Computed values

A neutral vacancy on the Sc sublattice in hexagonal Sc₃Al in P6₃/mmc, No. 194 (μ_Sc at the Sc-rich limit) was studied in r2SCAN meta-GGA, where its defect formation enthalpy ΔH_f equals 1.61 eV. Within r2SCAN meta-GGA, a neutral vacancy on the Cu sublattice in stannite-type copper zinc germanium sulfide (μ_Cu at the Cu-rich limit) is found to have a defect formation enthalpy ΔH_f of 0.54 eV. A neutral vacancy on the Sc sublattice in rhombohedral Sr₃ScCrO₆ in R-3c, No. 167 (μ_Sc at the Sc-rich limit) was studied in r²SCAN+U, where its defect formation enthalpy ΔH_f equals 9.25 eV. Within r2SCAN meta-GGA, a neutral vacancy on the Rh sublattice in CeCo4B4-type YRh₄B₄ (μ_Rh at the Rh-rich limit) is found to have a defect formation enthalpy ΔH_f of 2.36 eV. Within r2SCAN meta-GGA, a neutral vacancy on the S sublattice in tetragonal Cd₂OS in I-42d, No. 122 (μ_S at the S-rich limit) is found to have a defect formation enthalpy ΔH_f of 2.68 eV. Within r2SCAN meta-GGA, a neutral vacancy on the Sn sublattice in chalcopyrite zinc tin phosphide (μ_Sn at the Sn-rich limit) (remark: ends as P on Sn's site beside a vacancy of P) is found to have a defect formation enthalpy ΔH_f of 2.11 eV. Within r2SCAN meta-GGA, a neutral vacancy on the O sublattice in orthorhombic Ba₄Ir₃O₁₀ in Cmce, No. 64 (Wyckoff position 16g (0.23, 0.11, 0.97), O-rich limit) is found to have a defect formation enthalpy ΔH_f of 3.07 eV. Within r2SCAN meta-GGA, a neutral vacancy on the O sublattice in orthorhombic MgHf₂O₅ in Cmcm, No. 63 (at (0, 0.31, 0.07), Wyckoff 8f, μ_O at the O-rich limit) is found to have a defect formation enthalpy ΔH_f of 6.88 eV. A neutral vacancy on the P sublattice in orthorhombic BaAgP₃O₉ in P2₁2₁2₁, No. 19 (4a site (0.11, 0.65, 0.64), P-rich conditions) was studied in r2SCAN meta-GGA, where its defect formation enthalpy ΔH_f equals 9.52 eV. A neutral vacancy on the Sr sublattice in trigonal Sr₃Cu₂Cd₂As₄ in P-3m1, No. 164 (2c site (0, 0, 0.26), under Sr-rich conditions) was studied in r2SCAN meta-GGA, where its defect formation enthalpy ΔH_f equals 3.14 eV. A neutral Ta vacancy in D022 TaNi3 in I4/mmm (Ta-rich) was studied in r2SCAN meta-GGA, where its defect formation enthalpy ΔH_f equals 3.86 eV. A neutral vacancy on the Mo sublattice in orthorhombic MoPt₂ in Immm, No. 71 (μ_Mo at the Mo-rich limit) was studied in r2SCAN meta-GGA, where its defect formation enthalpy ΔH_f equals 2.41 eV. A neutral vacancy on the S sublattice in tetragonal ordered ZnTe₀.₂₅Se₀.₅S₀.₂₅ in I-42m, No. 121 (μ_S at the S-rich limit) was studied in r2SCAN meta-GGA, where its defect formation enthalpy ΔH_f equals 3.88 eV. A neutral vacancy on the O sublattice in C-type praseodymium(III) oxide (μ_O at the O-rich limit) was studied in r2SCAN meta-GGA, where its defect formation enthalpy ΔH_f equals 6.54 eV. Within r²SCAN+rVV10, a neutral vacancy on the As sublattice in monoclinic ordered CdSnSb₀.₅As₁.₅ in C2, No. 5 (Wyckoff position 2b (0, 0.24, 0.5), in the As-rich limit) is found to have a defect formation enthalpy ΔH_f of 1.64 eV. Within r2SCAN meta-GGA, a neutral vacancy on the S sublattice in tetragonal ordered Hg₀.₅Cd₀.₂₅Zn₀.₂₅S in I-42m, No. 121 (μ_S at the S-rich limit) is found to have a defect formation enthalpy ΔH_f of 1.82 eV.